Task: estimate the rev-vdW-DF2 result for CO2 adsorbed on Si-terminated tetragonal MoSi2(112) (remark: this method missed its lab check).
Answer: adsorption energy (negative values indicate binding) -0.85 eV and formation energy w.r.t. H2O(g) + CH4(g) + H2(g) 1.13 eV

Task: estimate the ωB97M-V//ωB97X-D3(BJ) result for gaseous ZrF(NMe2) (name: (dimethylamido)fluorozirconium).
Answer: Zr 5s character of the excess-electron orbital in the relaxed anion 67 %, Zr 4d character of the excess-electron orbital in the relaxed anion 21 %, fraction of the relaxed anion's excess-electron orbital outside the occupied free-atom shells 10 % and root-mean-square radius of the excess electron's orbital at the optimized anion geometry 2.6 Å

Q: What does LAK on r2SCAN geometries give for F-43m SiGe containing 3.7×10²⁰ cm⁻³ of N_Si defects (1.56% of Si sites) (neutral dopants arranged periodically in an ordered alloy, fixed undoped r2SCAN cell, without spin-orbit interaction) (remark: not checked against measurements)?
A: The folding-corrected conduction band slope dE/dk relative to the undoped band's, at the energy one electron per dopant would fill up to is 0.95, the conduction-band spectral weight after unfolding, at the energy one electron per impurity atom would reach is 90 %, the contribution of nitrogen orbitals to the conduction band at the hypothetical Fermi surface for one electron per dopant is 1.7 % and the projected weight of the undoped conduction band on the atom to be replaced, at the level one electron per dopant would reach is 0.7 %.

Q: What does HISS give for an O vacancy near the HfO2/SiO2/Si0.75Ge0.25(001) interface (Si0.75Ge0.25 strained to Si) (2.2 Å into the amorphous SiO2 from interface 1, the upper (001) face of Si0.75Ge0.25 against SiO2, at a site bonded to 2 Si, Fermi level at the VBM of Si0.75Ge0.25, against O2 molecules) (remark: one site in one model; not converged with the cell's size; not checked against measurements)?
A: The formation energy (q = +2) is 7.99 eV and the formation energy (q = +1) is 6.98 eV.

Q: What does r2SCAN+rVV10 give for Hf0.5Zr0.5O2 (polar orthorhombic Pca2₁) doped with Sm on 12.5% of the cation sublattice and charge-balanced by vacancies on 3.12% of O sites (fully relaxed Hf14Zr14Sm4O62 supercell, one special quasi-random structure) (remark: the polar phase is strongly distorted)?
A: The ε_r^S (static, mean) is 27.5, the static relative permittivity ε_r along the long axis a at constant strain is 22.2, the ε_b at fixed strain (static) is 28.1 and the static relative permittivity ε_r along the polar c-axis at constant strain is 32.2.

Task: estimate the PBEsol result for diffusion of the Ge_Nb-V_Nb complex in bcc Nb (path: the lowest for long-range travel) (remark: an unconfirmed saddle).
Answer: diffusion energy barrier 0.60 eV

Task: estimate the r2SCAN+rVV10 result for a single Al adatom at an A step (with a square microfacet), with Mn in every second site of its edge, of Al(111) (remark: this method missed its lab check on metal adatoms; the adatom is partly embedded, or the surface buckles under it; the added element's arrangement is assumed).
Answer: E_ads at the step foot (vs. free atom, negative = bound) -3.691 eV

Task: estimate the harmonic transition-state theory on optB88-vdW//rev-vdW-DF2 result for the decomposition of surface-bound CH2C(O)CHCCH to surface-bound CH2CCHCCH and oxygen adatom on Mo(110) (remark: the same calculation in rev-vdW-DF2 missed its lab check on barriers).
Answer: log10 of the forward rate constant in s⁻¹ at 200 °C 5.2, log10 of the forward rate constant in s⁻¹ at 300 °C 6.6, log10 of the forward rate constant in s⁻¹ at 400 °C 7.6 and log10 of the reverse rate coefficient in s⁻¹ per surface site at 300 °C, for unit coverages of the reacting species -5.8

Task: estimate the RPBE + a Boltzmann size-effect model result for LiNi2Si (Fm-3m) (orientation-averaged, single crystal, diffuse surface scattering (p = 0)) (remark: not checked against measurements; its bulk resistivity comes from a calculation that missed its lab check).
Answer: electrical resistivity at T = 295 K for a square cross-section interconnect line with 5 nm width 20.8 uOhm cm, electrical resistivity at T = 295 K for a square cross-section interconnect line with 10 nm width 14.0 uOhm cm, electrical resistivity at T = 295 K for a square cross-section interconnect line with 20 nm width 10.5 uOhm cm and electrical resistivity at T = 295 K for a square cross-section interconnect line with 50 nm width 8.27 uOhm cm

Q: What does PBEsol ΔSCF on r2SCAN+rVV10 geometries give for a surface Al atom (bonded to 3 O, and to I of the adsorbate; 0.8 Å above the adsorbate-free surface's top heavy atom; one of 3 alike) beside reacted SiI4 (split into I3Si (on Al and O) and I (on Al)) on bare α-Al2O3(0001) (coverage 0.73 per nm²) (remark: its lab check passed, but had no case like this; other products may be lower)?
A: The Al 2p3/2 CLS relative to the substrate component is 0.22 eV.

Q: What does harmonic transition-state theory on RPBE//rev-vdW-DF2 give for dissociation of adsorbed cyclo[CCHCH(O)CH2CH2CH] into cyclo[CCCH2CH2CH(O)CH]* and H* on Ru(0001)?
A: The log10 of the forward rate constant in s⁻¹ at 200 °C is 8.2, the log10 of the forward rate constant in s⁻¹ at 300 °C is 9.1, the log10 of the forward rate constant in s⁻¹ at 400 °C is 9.7 and the log10 of the reverse rate coefficient in s⁻¹ per surface site at 300 °C, for unit coverages of the reacting species is 7.0.

Q: What does r²SCAN give for Mg_i migration in monoclinic Ga2O3 (path: the lowest for long-range travel along one line, charge +2) (remark: a rival form or path lies close; not checked against measurements)?
A: The pressure derivative of the migration barrier, dE_m/dP is -2.4 Å³, the ∂E_m/∂ε_biax in the (001) plane, tensile strain positive is -5 meV/% and the slope of the hopping barrier versus tensile strain for uniaxial loading along [100] is -5 meV/%.